ωB97M-V//ωB97X-D3(BJ) gives the gas-phase dissociation NbO(NH2)2⁻ → Nb(NH2)2 + O⁻ (remark: not checked against measurements) an energy of dissociation at 0 K of 6.90 eV.
r2SCAN-D4//ωB97X-D3(BJ) predicts that ion-pair production in the gas phase (e + YCl2Br → YCl2⁺ + Br⁻ + e) (remark: not checked against measurements) has a thermochemical threshold at 0 K of 7.89 eV.
optB88-vdW//rev-vdW-DF2 gives RuAl (100) (Pm-3m) (outer planes as cut: Al/Ru/Al/Ru at depths of 0.0/1.5/3.0/4.5 Å) (remark: not checked against measurements) an E_surf (at mid-range chemical potentials) of 1.6 J/m².
rev-vdW-DF2 gives Cl-covered Rh(111) surface (atomic Cl adlayer) (1.01 nm² cell) an eΦ at an adsorbate coverage of 6.0 per nm² of 5.45 eV, an adsorbate Bader charge, averaged over the adlayer, at 6.0 adsorbates/nm² of -0.36 e, an eΦ at an adsorbate coverage of 7.0 per nm² of 5.65 eV, an adsorbate Bader charge, averaged over the adlayer, at 7.0 adsorbates/nm² of -0.36 e, an eΦ at an adsorbate coverage of 7.9 per nm² of 5.85 eV and an adsorbate Bader charge, averaged over the adlayer, at 7.9 adsorbates/nm² of -0.35 e.
ωB97M-V without VV10//ωB97X-D3(BJ) gives gaseous MnCl(CO)2 (name: dicarbonylchloromanganese) a dipole moment of 4.06 D.
RPBE on rescaled rev-vdW-DF2 geometries predicts that one platinum atom incorporated on the molybdenum sublattice of Mo3Si at 0.6 Å below the silicon-terminated (110) face (remark: the same calculation in rev-vdW-DF2 missed its lab check on pure metals) has a substitution energy of Pt for Mo relative to bulk Pt and bulk Mo of -0.33 eV and a ΔE_seg (this site minus the equivalent site at 4.1 Å depth) of -1.40 eV.
r2SCAN+rVV10//rev-vdW-DF2 gives CH3CH2C(O)CHCCHC(ads) → CH3CHC(O)CHCCHC(ads) + H(ads) on the Ru(0001) surface (remark: not checked against measurements) a ΔE of reaction with adsorbates at infinite separation of -0.32 eV.
CCSD(T)//ωB97X-D3(BJ) gives the electron-attachment-induced fragmentation of vapor-phase TeO3 into TeO2⁻ and neutral O (remark: not checked against measurements) a thermochemical threshold at 0 K of -0.22 eV.
harmonic transition-state theory on RPBE//rev-vdW-DF2 gives the reaction NH* + O* → OH* + N* on Ni(111) a log10 k_fwd (s⁻¹ per site, unit coverages) at 200 °C of -2.6, a log10 k_fwd (s⁻¹ per site, unit coverages) at 300 °C of 0.2, a log10 k_fwd (s⁻¹ per site, unit coverages) at 400 °C of 2.1 and a base-10 logarithm of the per-site reverse rate constant in s⁻¹ at 300 °C and unit coverages of 4.4.
LAK on r2SCAN geometries predicts that an O atom (of a hydroxyl; neighbours Ga at 1.98 Å (which has 5 O), In at 2.20 Å (6 O), Zn at 2.30 Å (5 O); H at 0.969 Å; 0.97 Å from the defect) at interstitial H (charge +1; as a hydroxyl; nearest metals Zn at 2.5 Å, Ga at 2.5 Å, In at 2.6 Å, Zn at 2.6 Å and In at 2.9 Å) in non-crystalline InGaZnO4 (remark: such values missed their lab check; a learned potential made the glass; includes a lasting rearrangement of the glass) has a ¹⁷O quadrupolar coupling constant C_Q of -6.44 MHz and an asymmetry ηQ of the quadrupole coupling tensor of 0.53.
r2SCAN+rVV10 predicts that zb-Ga0.75Sc0.25N:Lu with Lu on 16.7% of cation sites (stress-free, one quasi-random Ga28Sc12Lu8N48 cell) (remark: not checked against measurements) has a ΔE relative to wurtzite of 75.9 meV per formula unit.
HSE06-D3(BJ)//r2SCAN+rVV10 gives the reaction O-H* + Mo(C6H6)2 → O-Mo(C6H6)(C6H6·H)* on Cu native-oxide surrogate, Cu2O(100) with 5.6 bridging OH per square nanometer (1.43 nm² cell) (remark: r2SCAN+rVV10 missed its lab check on barriers; a lower path may exist) an ETS − EIS, with the adsorbed state as initial state (IS) of 1.80 eV.
scalar-relativistic CCSD(T) gives the isolated neutral In–I diatomic system (lowest electronic state found, relative to the separate atoms) (remark: not checked against measurements) a potential energy of interaction with the atoms 2.4 Å apart of -2.838 eV.
B2GP-PLYP-D3(BJ)//ωB97X-D3(BJ) predicts that the gas-phase dissociative electron attachment e⁻ + NiCpF → NiCp⁻ + F (remark: not checked against measurements; a ground state's spin is unsure) has a thermochemical threshold at 0 K of 3.94 eV.
RPA@PBEsol//r2SCAN+rVV10 predicts that atomic H adsorbed on clean Al(111) (coverage 0.91 per nm²) (remark: not checked against measurements) has an adsorption energy E_ads (negative = exothermic) of -2.02 eV.
r2SCAN ΔSCF on HSE06 geometries gives an O atom (bonded to 1 Hf at 1.93 Å and 1 In at 2.02 Å with an angle of 128°; at the interface) in a stack of HfO2/In-terminated InAs(001) (remark: atoms' shifts narrowly missed their lab check; one small model of the interface) an O 1s XPS peak shift towards higher binding energy from the average position inside the amorphous HfO2 of -1.44 eV.
r2SCAN+rVV10 gives V_S near the a-Al2O3/1L-MoS2 interface (1.5 Å into the monolayer MoS2 from interface 2, at a site bonded to 3 Mo) (remark: one site in one model; one charge is only metastable; a nearby site is lower; a lower state of another sort isn't counted; a broken-symmetry spin state; the same calculation in HSE06 missed its lab check) a CTL (-1/-2) referenced to the VBM of single-layer MoS2 of 1.90 eV.
r2SCAN-D4//ωB97X-D3(BJ) predicts that the product complex of the gas-phase protolysis Ti(N(CH3)2)3Cp + HCl → Ti(N(CH3)2)2CpCl + HN(CH3)2 (singlet) (remark: not checked against measurements) has a relative enthalpy at 298 K (vs. separated reactants) of -92.4 kJ mol⁻¹.
r2SCAN+rVV10 predicts that polar orthorhombic Hf0.5Zr0.5O2 (space group Pca2₁) ((011) film at -2% biaxial strain, one quasi-random Hf16Zr16O64 cell) (remark: not checked against measurements) has an a of 5.145 Å, a unit-cell parameter b of 5.047 Å and a lattice constant c of 5.054 Å.
r2SCAN on r2SCAN+rVV10 geometries gives the adsorbed product of the step Hf-O-H* + TiCl4 → Hf-O-TiCl3* + HCl (earlier: HfCl4 binds at O-H and loses Cl as HCl, then H2O replaces the grafted group's Cl with OH, releasing HCl (three times)) on (101)-oriented α-cristobalite SiO2 with a single-silanol surface concentration of 4.9 × 10¹⁴ cm⁻² (coverage 0.61 per nm²) (remark: the product may have lower forms) an adsorption-induced vacuum level shift ΔE_vac (relative to the surface without adsorbate) of 0.00 eV.
HISS gives amorphous gallium zinc oxide (2:1 Ga:Zn) with one O replaced by N (at an O site originally bonded to Ga at 1.89 Å, Ga at 1.93 Å, Ga at 1.96 Å) (remark: a learned potential made the glass; not checked against measurements, and a related check on crystals missed; a single hole may be bound too weakly; one site in one model; includes a lasting rearrangement of the glass) a donor ionization energy (+/0) of 1.96 eV, a (0/-) charge transition level below the CBM of 2.01 eV, a (+/0) charge transition level above the VBM of 1.74 eV and an acceptor ionization energy (0/-) of 1.69 eV.
r2SCAN gives wurtzite AlN co-doped with Mg (8.33% of cation sites) and Ti (8.33% of cation sites) (stress-free, one quasi-random Al40Mg4Ti4N48 cell, single domain) (remark: not checked against measurements) an elastic constant C11 of 367 GPa, an elastic constant C12 of 139 GPa, an elastic constant C13 of 113 GPa, an elastic constant C33 of 312 GPa and an elastic constant C44 of 113 GPa.
r2SCAN predicts that Sc incorporated on the Ga sublattice (Sc_Ga) in zinc-blende GaAs (F-43m) (neutral) has a shortest Sc–As distance around Sc (×4) of 2.59 Å and a spring constant along the Sc–As axis for each of the 4 nearest As atoms of 6.8 eV/Å².
r2SCAN gives polar orthorhombic ZrO2 with Ge substituting for 6.25% of the cations ((001) film at 0% biaxial strain, one quasi-random Zr30Ge2O64 cell) (remark: not checked against measurements) an εr^S (static, mean) of 28.0, a through-thickness static dielectric constant at fixed strain of 32.3, a direction-averaged optical permittivity of 4.97, an εaa(0) at fixed strain, a being the long axis of 20.7, a constant-strain static dielectric constant, b-axis component of 31.0 and a clamped static relative permittivity along the polar axis c of 32.3.
transition-state theory on r2SCAN+rVV10 predicts that HfI4 adsorbed on a full inhibitor layer of pyridine (bound by pyridine → C5H4N* + ½ H2; 4.7 per nm²) on bare Cu(111) surface (1.48 nm² cell) (remark: not checked against measurements; with estimated vibrations) has an Arrhenius E_des for intact molecular desorption at 250 °C of 0.49 eV, a log10(A_des / s⁻¹) for molecular desorption at 250 °C of 17.8, a 150 °C rate constant for desorption as the intact molecule, as log10(k/s⁻¹) of 11.9 and a 250 °C rate constant for desorption as the intact molecule, as log10(k/s⁻¹) of 13.0.
r2SCAN+rVV10 gives one Sn atom on a freestanding ML h-BN membrane with a double-vacancy (DV) defect (where it lands) (remark: this method missed its lab check) a normal distance to the central plane of the 2D layer of 1.45 Å.
r2SCAN-D4//ωB97X-D3(BJ) gives the gas-phase ion-pair formation e⁻ + Nb(NtBu) → Nb⁻ + NtBu⁺ (rearranged) + e⁻ (remark: not checked against measurements; an atom's spin-orbit lowering may be too small) a thermochemical threshold at 0 K of 10.52 eV.
HSE06 ΔSCF on r2SCAN geometries predicts that a N–F defect pair (N_O–F_O) in anatase TiO2 (I41/amd) (charge 0, atom: F with 3 Ti at 2.03 to 2.23 Å, 1 O at 2.47 Å and 1 N at 2.53 Å, part of the defect) (remark: such values missed their lab check, which had only other elements) has a F 1s core-level binding energy shift relative to substitutional F on the O site in charge state +1 of -0.25 eV.
LAK on r2SCAN geometries gives an O atom (bonded to 4 In; 3.30 Å from the defect) at interstitial H (charge +1; as a hydroxyl; nearest metals In at 2.6 Å, In at 2.6 Å, In at 2.7 Å, In at 3.2 Å and In at 3.5 Å) in amorphous 4:1:1 indium-gallium-zinc oxide (remark: such values missed their lab check; a learned potential made the glass; the structure isn't a minimum in HSE06) a ¹⁷O quadrupolar coupling constant C_Q of -1.45 MHz.
LAK on r2SCAN geometries gives an O atom (bonded to 4 Zn; 2.50 Å from the defect) at an O vacancy (charge +2; the missing O was bonded to 1 In and 3 Zn; nearest metals In at 2.1 Å, Zn at 2.3 Å, Zn at 2.5 Å, Zn at 2.8 Å and Ga at 3.4 Å) in amorphous 1:1:2 indium-gallium-zinc oxide (remark: such values missed their lab check; a learned potential made the glass) a ¹⁷O quadrupolar coupling constant C_Q of 1.78 MHz.
r2SCAN+rVV10 + SOC predicts that In-site Sb in free-standing InSe single layer (remark: such values missed their lab check) has a (2+/+) charge transition level above the VBM of 0.04 eV, a (2+/+) charge transition level below the CBM of 2.01 eV, an ε(+2/+1) − E_vac of -6.20 eV, a (+/0) charge transition level above the VBM of 0.64 eV, a donor ionization energy (+/0) of 1.41 eV and an ε(+1/0) − E_vac of -5.60 eV.
scalar-relativistic Hartree-Fock predicts that the isolated neutral Ca–Rb diatomic system (lowest electronic state found, relative to the separate atoms) (remark: not checked against measurements) has a potential energy of interaction with the atoms 0.25 Å apart of 8052.2 eV, a potential energy of interaction with the atoms 0.3 Å apart of 5277.8 eV, a potential energy of interaction with the atoms 0.35 Å apart of 3674.8 eV, a potential energy of interaction with the atoms 0.4 Å apart of 2606.5 eV, a potential energy of interaction with the atoms 0.45 Å apart of 1841.6 eV and a potential energy of interaction with the atoms 0.5 Å apart of 1341.8 eV.